[r2SCAN meta-GGA] La₅Al (Cmmm): 450 nm reflectance = 70 %, 550 nm reflectance = 73 %, 633 nm reflectance = 71 %, 650 nm reflectance = 72 %
[r2SCAN meta-GGA] RhPd3Zn4 (Pmmm): 450 nm reflectance = 50 %, 550 nm reflectance = 52 %, 633 nm reflectance = 58 %, 650 nm reflectance = 59 %
[r2SCAN meta-GGA] BaAu₂Sn₂ (I4/mmm): 450 nm reflectance = 57 %, 550 nm reflectance = 54 %, 633 nm reflectance = 51 %, 650 nm reflectance = 50 %
[r2SCAN meta-GGA] Y₂NiRhAl (Imm2): 450 nm reflectance = 50 %, 550 nm reflectance = 48 %, 633 nm reflectance = 55 %, 650 nm reflectance = 57 %
[r²SCAN+rVV10] InSb2Se3 (P-3m1): 450 nm reflectance = 48 %, 550 nm reflectance = 43 %, 633 nm reflectance = 46 %, 650 nm reflectance = 47 %
[r2SCAN meta-GGA] Nb₆Mo₅Zn (Immm): 450 nm reflectance = 57 %, 550 nm reflectance = 62 %, 633 nm reflectance = 64 %, 650 nm reflectance = 64 %
[r2SCAN meta-GGA] PdAgZn₆ (P6̄m2): 450 nm reflectance = 57 %, 550 nm reflectance = 42 %, 633 nm reflectance = 80 %, 650 nm reflectance = 82 %
[r2SCAN meta-GGA] VMoGaC (P6₃mc): 450 nm reflectance = 51 %, 550 nm reflectance = 47 %, 633 nm reflectance = 42 %, 650 nm reflectance = 42 %
[r2SCAN meta-GGA] Y₂Pt₄Al₃Sn (P4̄m2): 450 nm reflectance = 43 %, 550 nm reflectance = 49 %, 633 nm reflectance = 59 %, 650 nm reflectance = 61 %
[r2SCAN meta-GGA] Zr₅TiPd₄ (P4/mmm): 450 nm reflectance = 42 %, 550 nm reflectance = 56 %, 633 nm reflectance = 64 %, 650 nm reflectance = 65 %
[r2SCAN meta-GGA] La₂AgAu₃Ge₄ (P4̄m2): 450 nm reflectance = 53 %, 550 nm reflectance = 54 %, 633 nm reflectance = 53 %, 650 nm reflectance = 53 %
[r2SCAN meta-GGA] CaMg₁₁Ag (C2/m): 450 nm reflectance = 83 %, 550 nm reflectance = 83 %, 633 nm reflectance = 82 %, 650 nm reflectance = 82 %